First-principles data

Nb4N3 (I4/mmm), dissolved Sn, rich limits set by the pure elements or spontaneous vacancies, ignoring other compounds | r²SCAN (remark: this method missed its lab check; this route is in doubt) | activation energy for Nb-vacancy-mediated diffusion at equilibrium under Nb-rich conditions, referenced to the most stable site: 4.67 eV | equilibrium activation energy Q for diffusion via Nb vacancies in the N-rich limit, measured from its lowest-energy site: 3.04 eV
niobium disilicide (NbSi2) (P6222), solute Pd atoms, rich limits set by the pure elements or spontaneous vacancies, ignoring other compounds | RPBE on r2SCAN geometries (remark: the same calculation in r2SCAN missed its lab check; this route is in doubt) | activation energy for Nb-vacancy-mediated diffusion at equilibrium under Nb-rich conditions, referenced to the most stable site: 9.52 eV | equilibrium activation energy Q for diffusion via Nb vacancies in the Si-rich limit, measured from its lowest-energy site: 6.32 eV